Task: estimate the strained cells' levels (r2SCAN, without spin-orbit coupling) result for AlSbTe (Pnma) (temperature: 600, bands: hse06, carriers: electrons, doping: 19).
Answer: deformation potential constant E1 for electrons 3.5 eV

Q: What does strained cells' levels (r2SCAN, without spin-orbit coupling) give for ordered Sn0.25Ge0.75Se (R3m) (temperature: 900, bands: hse06, carriers: electrons, doping: 19)?
A: The deformation potential constant E1 for electrons is 2.7 eV.

Q: What does strained cells' levels (r2SCAN, without spin-orbit coupling) give for ordered Ga0.5Al0.5Te (R3m) (temperature: 600, bands: hse06, carriers: electrons, doping: 19)?
A: The deformation potential constant E1 for electrons is 2.2 eV.

Q: What does strained cells' levels (r2SCAN, without spin-orbit coupling) give for Cu4TiTeSe3 (R3m) (temperature: 300, bands: hse06, carriers: electrons, doping: 19)?
A: The deformation potential constant E1 for electrons is 2.2 eV.

Task: estimate the strained cells' levels (r2SCAN, without spin-orbit coupling) result for TlInSe2 (R-3m) (temperature: 600, bands: hse06, carriers: electrons, doping: 19).
Answer: deformation potential constant E1 for electrons 1.8 eV

Q: What does strained cells' levels (r2SCAN, without spin-orbit coupling) give for ordered Cs0.5K0.5SnSb (P3m1) (temperature: 300, bands: hse06, carriers: electrons, doping: 19)?
A: The deformation potential constant E1 for electrons is 3.0 eV.

Q: What does strained cells' levels (r2SCAN, without spin-orbit coupling) give for RbBaYWO6 (F-43m) (temperature: 900, bands: hse06, carriers: electrons, doping: 19)?
A: The deformation potential constant E1 for electrons is 0.5 eV.

Q: What does strained cells' levels (r2SCAN, without spin-orbit coupling) give for Ag3Sn5P6 (I-43m) (temperature: 900, bands: hse06, carriers: electrons, doping: 19)?
A: The deformation potential constant E1 for electrons is 2.1 eV.

Q: What does strained cells' levels (r2SCAN, without spin-orbit coupling) give for BiInSnGeTe6 (P-3) (temperature: 900, bands: hse06, carriers: electrons, doping: 19)?
A: The deformation potential constant E1 for electrons is 1.2 eV.

Q: What does strained cells' levels (r2SCAN, without spin-orbit coupling) give for RbInSb4 (C2) (temperature: 600, bands: hse06, carriers: electrons, doping: 19)?
A: The deformation potential constant E1 for electrons is 1.9 eV.

Q: What does strained cells' levels (r2SCAN, without spin-orbit coupling) give for Ag3NbSe4 (P-43m) (temperature: 900, bands: hse06, carriers: electrons, doping: 19)?
A: The deformation potential constant E1 for electrons is 2.4 eV.

Task: estimate the strained cells' levels (r2SCAN, without spin-orbit coupling) result for Au2SbAsTe2 (P21).
Answer: deformation potential constant E1 for electrons 2.3 eV

Task: estimate the strained cells' levels (r2SCAN, without spin-orbit coupling) result for Hf2IrCuSn2 (I-42d) (temperature: 600, bands: hse06, carriers: electrons, doping: 19).
Answer: deformation potential constant E1 for electrons 1.3 eV

Task: estimate the strained cells' levels (r2SCAN, without spin-orbit coupling) result for Ag2InAlTe4 (I-4).
Answer: deformation potential constant E1 for electrons 5.6 eV

Task: estimate the strained cells' levels (r2SCAN, without spin-orbit coupling) result for HgAl2SiSb4 (I-42m) (temperature: 600, bands: hse06, carriers: electrons, doping: 19).
Answer: deformation potential constant E1 for electrons 3.2 eV

Task: estimate the strained cells' levels (r2SCAN, without spin-orbit coupling) result for Be3As2 (I-42d) (temperature: 300, bands: hse06, carriers: electrons, doping: 19).
Answer: deformation potential constant E1 for electrons 3.5 eV

Q: What does strained cells' levels (r2SCAN, without spin-orbit coupling) give for TlCuHfSe3 (Cmcm) (temperature: 600, bands: hse06, carriers: electrons, doping: 19)?
A: The deformation potential constant E1 for electrons is 1.2 eV.

Q: What does strained cells' levels (r2SCAN, without spin-orbit coupling) give for BaMg2Sb2 (P-3m1) (temperature: 300, bands: hse06, carriers: electrons, doping: 19)?
A: The deformation potential constant E1 for electrons is 2.6 eV.

Q: What does strained cells' levels (r2SCAN, without spin-orbit coupling) give for AgScTe2 (P3m1) (temperature: 900, bands: hse06, carriers: electrons, doping: 19)?
A: The deformation potential constant E1 for electrons is 1.4 eV.

Task: estimate the strained cells' levels (r2SCAN, without spin-orbit coupling) result for full-Heusler Fe2TiGe (Fm-3m) (temperature: 300, bands: hse06, carriers: electrons, doping: 19).
Answer: deformation potential constant E1 for electrons 2.0 eV

Task: estimate the strained cells' levels (r2SCAN, without spin-orbit coupling) result for Sb2Te3 (C2/m) (temperature: 600, bands: hse06, carriers: electrons, doping: 19).
Answer: deformation potential constant E1 for electrons 1.3 eV

Q: What does strained cells' levels (r2SCAN, without spin-orbit coupling) give for Ca2BiVO6 (Cmc21)?
A: The deformation potential constant E1 for electrons is 1.6 eV.

Task: estimate the strained cells' levels (r2SCAN, without spin-orbit coupling) result for CsInSb4 (Pnma) (temperature: 300, bands: hse06, carriers: electrons, doping: 19).
Answer: deformation potential constant E1 for electrons 3.5 eV

Q: What does strained cells' levels (r2SCAN, without spin-orbit coupling) give for AgCuSc2Te4 (P3m1) (temperature: 900, bands: hse06, carriers: electrons, doping: 19)?
A: The deformation potential constant E1 for electrons is 1.4 eV.

Q: What does strained cells' levels (r2SCAN, without spin-orbit coupling) give for ordered PbTe0.5Se0.25S0.25 (R-3m) (temperature: 300, bands: hse06, carriers: electrons, doping: 19)?
A: The deformation potential constant E1 for electrons is 2.3 eV.

Task: estimate the strained cells' levels (r2SCAN, without spin-orbit coupling) result for CuTeCl5 (C2) (temperature: 300, bands: hse06, carriers: electrons, doping: 19).
Answer: deformation potential constant E1 for electrons 1.8 eV

Q: What does strained cells' levels (r2SCAN, without spin-orbit coupling) give for Ag2CdGeTe4 (I-4) (temperature: 300, bands: hse06, carriers: electrons, doping: 19)?
A: The deformation potential constant E1 for electrons is 4.9 eV.

Task: estimate the strained cells' levels (r2SCAN, without spin-orbit coupling) result for ordered ZnSn0.5Si0.5As2 (I-4).
Answer: deformation potential constant E1 for electrons 7.4 eV

Q: What does strained cells' levels (r2SCAN, without spin-orbit coupling) give for GeSbSe (Pnna) (temperature: 600, bands: hse06, carriers: electrons, doping: 19)?
A: The deformation potential constant E1 for electrons is 1.1 eV.

Task: estimate the strained cells' levels (r2SCAN, without spin-orbit coupling) result for SnWO4 (Pnna) (temperature: 900, bands: hse06, carriers: electrons, doping: 19).
Answer: deformation potential constant E1 for electrons 3.9 eV

Task: estimate the strained cells' levels (r2SCAN, without spin-orbit coupling) result for BiInSe3 (R3m).
Answer: deformation potential constant E1 for electrons 1.3 eV

Task: estimate the strained cells' levels (r2SCAN, without spin-orbit coupling) result for TlInS2 (R-3m) (temperature: 600, bands: hse06, carriers: electrons, doping: 19).
Answer: deformation potential constant E1 for electrons 2.2 eV